Computed values

At the r2SCAN+rVV10 level, a surface O atom (bonded to 3 Ru, and to Al of the adsorbate; 0.1 Å above the adsorbate-free surface's top heavy atom) beside intact adsorbed AlCl3 on (2×2)-O/Ru(0001) (0.25 ML, hcp hollow) (coverage = 0.99/nm2) shows a shortest bond length O-Ru of 2.09 Å, a longest bond length O-Ru of 2.11 Å and a bond length O-Al (to the adsorbate) of 1.79 Å.